DFT results

calcium rhodium gallium germanide CaRh3GaGe in P-6m2, Ga_Ge^{×}, 36 atoms per supercell, pure elements as reference by DFT (r2SCAN) => energy of formation 0.2 eV
scandium molybdenum arsenide Sc6MoAs2 in P-62m, Lu_Sc (12-fold site), sublattice concentration 1/18 by hybrid DFT (HSE06) => N(E) within ~0.4 eV of EF 0.416 states/eV per atom
BaHg2 in Imma, (110) surface, 10.8 Å film by BEEF-vdW (remark: doubtful: it includes the strain energy of another functional's geometry) => γ_surf 0.4 J/m2
titanium tin telluride TiSnTe4 in I-4, Sb_Sn, sublattice concentration 1/5 by DFT (PBEsol) => energy of substitution 0.6 eV
ordered Ba1.5Sr0.5Cu2O3 in P1 by DFT (r2SCAN) (remark: doubtful) => hole eff. mass (directional harmonic avg.) 4.561 m_e
scandium vanadium aluminum oxide Sc2VAlO6 in R3 by SevenNet-0 (machine-learned potential) => bulk modulus K 171 GPa
GeSe(100) slab in Imm2, 11.3 Å thick by DFT (LDA) (remark: doubtful: it includes the strain energy of another functional's geometry) => γ_surf 0.5 J/m2
ordered BaZr0.5Ti0.5N2 in P4mm, Zr_Ba^{×} (14-fold site), calculated in a cell of 32 atoms by optPBE-vdW (remark: doubtful: the moment doesn't fit the electron count, so bands are partly filled on this k-mesh) => total magnetic moment per cell 0.530 μ_B, maximum spin magnetic moment on a single atom 0.066 μ_B